Calculated properties

r²SCAN gives a Pb(As) center (site 2 of 2) in Mo3Cs2As3 in #187 (1-in-12 replacement) an electronic density of states near the Fermi level (within about 0.4 eV) of 0.503 states/eV per atom. HSE predicts that a Sb(Co) center in IrCoF6 in #148 (1-in-4 replacement) has an electronic density of states near the Fermi level (within about 0.4 eV) of 0.147 states/eV per atom, a spin polarization around the Fermi energy of -100 %, a total spin magnetic moment of the cell of 12 μ_B and a highest spin moment of any atom of 2.740 μ_B. OFR2 predicts that a neutral Si-on-Ni antisite in SrNi2Si2N in I4/mmm (30-atom cell) has an electronic density of states near the Fermi level (within about 0.4 eV) of 0.344 states/eV per atom. AM05+U predicts that Mg2VO4 in Fd-3m has an electronic density of states near the Fermi level (within about 0.4 eV) of 0.351 states/eV per atom, a spin polarization around the Fermi energy of 100 % and a highest spin moment of any atom of 1.118 μ_B.